{"formula": "non-crystalline TiO₂ with 4.1 OH nm⁻², on which O-H* + MoO₂Cl₂ → O-MoO₂Cl* + HCl has taken place", "case": "reaction MoO2Cl* + H2 → MoHOCl(OH)*, A = 1.46 nm², P = 10 Pa", "xc": "transition-state theory on HSE06-D3(BJ)//r²SCAN+rVV10", "remark": "not checked against measurements; one patch of a glass that a learned potential made; the precursor's own reaction is doubtful; with estimated vibrations", "decadic logarithm of the rate coefficient in s⁻¹ for reaction out of the adsorbed state at 250 °C": -6.4}
{"formula": "cubic diamond (C)", "case": "Al substitutional neighboring an O substitutional, defect charge of -1", "xc": "DFT-r2SCAN", "remark": "such values missed their lab check", "initial-state C 1s core-level binding-energy shift relative to the perfect crystal, averaged over 2 atoms 1.9 Å from the defect center [eV]": 1.19, "C 1s initial-state CLS (binding-energy scale, perfect-crystal reference) of one atom at a distance of 2.0 Å from the defect centre [eV]": -3.52, "C 1s initial-state CLS (binding-energy scale, perfect-crystal reference) of one atom at a distance of 2.1 Å from the defect centre [eV]": -3.10, "initial-state C 1s core-level binding-energy shift relative to the perfect crystal, averaged over 2 atoms 2.4 Å from the defect center [eV]": -3.22, "initial-state C 1s core-level binding-energy shift relative to the perfect crystal, averaged over 2 atoms 2.5 Å from the defect center [eV]": -0.58, "initial-state C 1s core-level binding-energy shift relative to the perfect crystal, averaged over 2 atoms 2.8 Å from the defect center [eV]": -1.25}